DFT results

| Crystal | Space group | Method | Result |
|---|---|---|---|
| InAsO$_4$ (indium(III) arsenate) | I-4 | DD-r2SCANH | calculated bandgap energy 7.0 eV |
| ordered Na$_2$S$_{0.5}$Se$_{0.5}$ | P4/mmm | r2SCAN | theoretical density 2.308 g/cm3; avg. NN distance r$_{NN}$ 2.854 Å; lattice parameter along the a axis 4.687 Å; lattice parameter c 6.649 Å; mean bond length between the Na site and its 10 nearest neighbours 3.140 Å |